- β-Si3N4(0001) with NH2 and NH coverages of 6.0 and 6.0 nm⁻², band of the antisymmetric N-H stretch of NH2 bonded to Hf (the lower in wavenumber of 2 such; one mode per cell) at the reacting site after the step N-HfCl2(NH2)* + NH3 → N-HfCl(NH2)2* + HCl (earlier: HfCl4 binds at N-H and loses Cl as HCl, then NH3 replaces the grafted group's Cl with NH2, releasing HCl), cell area 1.5 nm²: DFT (PBEsol) (remark: the product may have lower forms) average length of the stretching bonds 1.029 Å
- OH-terminated amorphous HfO2 (6.7 OH nm⁻²), band of the O-H stretch of OH bonded to Hf and Mo (one mode per cell) at the reacting site after the step O-H* + MoO2Cl2 → O-MoO2Cl* + HCl, cell area 1.2 nm²: DFT (PBEsol) (remark: one small patch, and a learned potential made the glass; the product may have lower forms) average length of the stretching bonds 0.979 Å